Compound	Space group	Case	Functional	Remark	Result	experimental value
PbMg2SiP4	I-4, No. 82	on the lattice of Mg2PbSiAs4	HISS	-	calculated bandgap energy 1.87 eV	-
Cs6Te2SeS	P3, No. 143	-	r2SCAN meta-GGA	doubtful	electron band mass 0.61 m0	-
vanadium monoxide (VO)	P4/nmm, No. 129	+0.75% shear strain between [100] and [001]	GGA-PBEsol	-	lowest Γ-point phonon frequency excluding acoustic modes (imaginary reported as negative) 175.3 1/cm	-
MgCdZn2Se3S	Cm	-	GGA-PBEsol	-	longitudinal sound speed in the polycrystalline material 4.320 km s⁻¹; aggregate shear-wave velocity V_S 2.129 km s⁻¹; θ_D from elastic constants 247.5 K	-
AuPdRhZr	Pmmm, No. 47	+1.6% uniaxial strain along [010], other dimensions held	HSE06 hybrid DFT	-	calculated bandgap energy 0.00 eV	-
AuZnPd2Sc2	Amm2, No. 38	-	GGA-PBEsol	-	E_f -0.79 eV atom⁻¹	-
WAgCuS4	I222, No. 23	-	rVV10	-	E_f -0.47 eV atom⁻¹	-
ScYNaKSe4	P2/m, No. 10	-	GGA-PBEsol	-	calculated bandgap energy 1.41 eV	-
Zn10PtPd	C2/m, No. 12	-	PET-OMAD-S (machine-learned potential)	-	incompressibility 119 GPa	-
Ag3Au2	Immm, No. 71	-	GGA-PBEsol	-	density of electronic states g(E) within roughly 0.2 eV on either side of the Fermi level 0.255 states/eV per atom; shear modulus (VRH average) 36.18 GPa; isotropic Young's modulus in the Voigt–Reuss–Hill (VRH) scheme 99.98 GPa; Poisson's ratio ν_H in the Hill approximation 0.382; longitudinal sound speed in the polycrystalline material 3.646 km s⁻¹; aggregate shear-wave velocity V_S 1.595 km s⁻¹	-
zinc-blende magnesium selenide	-	+1.6% biaxial strain in the (001) plane	GLLB-SC	-	calculated bandgap energy 4.87 eV	unstrained MgSe (zinc blende, F-43m): band gap 4.05 eV (300 K)
Ir2NbHfCa	I-4m2, No. 119	on the lattice of CaTiNbIr2	DFT-LDA	-	density of electronic states g(E) within roughly 0.2 eV on either side of the Fermi level 0.538 states/eV per atom	-
K2CdZrO4	I-4	-	r2SCAN meta-GGA	-	lattice parameter along the a axis 6.012 Å; c lattice constant 8.227 Å; crystallographic density D_x 3.862 g cm⁻³; average nearest-neighbor distance ⟨d_NN⟩ 2.186 Å	-
HfZnMgO4	Cm, No. 8	-	RPA@r2SCAN	-	mixing enthalpy with respect to C2/m Zn2HfO4 and C2/m Mg2HfO4 4.127 meV/atom	-
InCu4Co	F-43m, No. 216	-	DFT-LDA	not the ground state	density of electronic states g(E) within roughly 0.2 eV on either side of the Fermi level 0.683 states/eV per atom; spin polarization near the Fermi level -36.68 %; largest atomic spin magnetic moment 0.811 μ_B	-
Hg3Cd3Se5Te	P3m1, No. 156	-0.5% biaxial strain in the (10-10) plane	r2SCAN meta-GGA	-	c lattice constant 21.45 Å; crystallographic density D_x 6.730 g cm⁻³; average nearest-neighbor distance ⟨d_NN⟩ 2.674 Å; shortest Se nearest-neighbour distance 2.645 Å; maximum first-shell bond length around selenium 2.685 Å; strain along the (10-10) plane normal 0.610 %	-